Q: What does DFT (r2SCAN) give for an O atom (bonded to 1 In, 1 Ga and 1 Zn; 3.32 Å from the defect) at an O vacancy holding one H (charge -1; as H on metal; the missing O was bonded to 2 In and 2 Zn; nearest metals In at 1.7 Å, Zn at 1.8 Å, In at 2.1 Å, Zn at 2.3 Å and Ga at 3.4 Å) in amorphous InGaZnO4 of low density (5.24 g/cm³) (remark: such values missed their lab check; a learned potential made the glass; it may ionize in a larger cell; metals trap two of the electrons, and in HSE06 such forms are almost never as stable as charge +1)?
A: The NQCC C_Q for ¹⁷O is -4.86 MHz and the EFG asymmetry parameter η is 0.53.